Computed values

We ran r2SCAN on neutral Cu in an interstitial position in PbCdSn2Se4 [No. 2] (32-atom cell, μ_i = μ_i(pure element)) and found that its formation enthalpy is 1.46 eV. When IrCoZn [I4mm] is calculated with PBEsol, the a-axis length is 2.662 Å and the c-axis length is 10.63 Å. We ran r2SCAN on a neutral lattice vacancy (site 1 of 4) in I (iodine) [No. 5] (24-atom cell, μ_i = μ_i(pure element)) (remark: doubtful: it includes the strain energy of another functional's geometry) and found that its formation enthalpy is 1.18 eV. When the (110) surface of LaNi3Zn2 [Cmcm] (12.2 Å film) is calculated with HSE06, the workfunction is 3.25 eV. We ran PET-OMat-S (machine-learned potential) on CoRhNi6Cu6 [No. 6] and found that its Voigt–Reuss–Hill shear modulus is 73.47 GPa, its Young's modulus (Voigt–Reuss–Hill average) is 192.1 GPa, its highest phonon frequency at q = 0 for the cell used in the calculation is 287.3 cm⁻¹, its mixing enthalpy with respect to R3m CoNi3Cu3 and R3m RhNi3Cu3 is -5.229 meV atom⁻¹, its Poisson's ratio (Voigt–Reuss–Hill average) is 0.307 and its aggregate compressional wave velocity V_P is 5.336 km/s. We ran r2SCAN on the (1 1 0) face of RhNiAl2 [No. 225] (film thickness 16.6 Å) and found that its workfunction is 4.91 eV. When Ba2MnO4 [I4/mmm] is calculated with r2SCAN+rVV10 (remark: not the ground state), the magnetization M is 0.43 μB/atom. We ran SevenNet-l3i5 (machine-learned potential) on Ta4Nb4Cr12CoNi3 [No. 12] and found that its polycrystalline shear wave velocity is 2.543 km/s and its elastic-constant Debye temperature T_D is 356.4 K. When Sb substituting for Cd in Cd2ZnO3 [Imm2] (1 in 10) is calculated with HSE06, the substitution energy is 1.06 eV. When Ta substituting for Ca in Ca6YSe8 [I4/mmm] (1 in 12) is calculated with rev-vdW-DF2, the average DOS within approximately ±0.4 eV of the Fermi level is 0.243 states/eV per atom. We ran vdW-DF3-opt2 on a sheet of HfZrS2Se2 [Cm] (3 layers) and found that its E_vac − E_VBM is 6.02 eV. When a neutral N monovacancy (site 2 of 3) in Ti3CrCN3 [No. 160] (32-atom host supercell) is calculated with BEEF-vdW, the average DOS within approximately ±0.4 eV of the Fermi level is 0.381 states/eV per atom, the DOS spin polarization near E_F is -5.31 %, the total magnetic moment per cell is 7.796 Bohr magnetons and the largest atomic spin magnetic moment is 2.335 Bohr magnetons. When the (100) surface of CaFeO2Cl [C2/m] (4.7 Å film) is calculated with PBEsol+DMFT (remark: not the ground state), the largest long-lived d-shell local moment in the paramagnetic state is 4.652 Bohr magnetons and the largest equal-time local magnetic moment of any d shell is 4.684 Bohr magnetons. We ran PBEsol on the (0 0 1) face of SrHN [No. 63] (film thickness 8.1 Å) and found that its E_vac − E_VBM is 2.60 eV. When the (101) surface of Ti5Rh4Pt [P4/mmm] (11.4 Å film) is calculated with r2SCAN, the surface energy per unit area is 2.22 J/m². When the (1 1 0) face of ordered Sn0.2Ge0.4Si0.4 [No. 12] (film thickness: 8.0 Å, termination: H) is calculated with PBEsol, the theoretical direct band gap is 1.560 eV.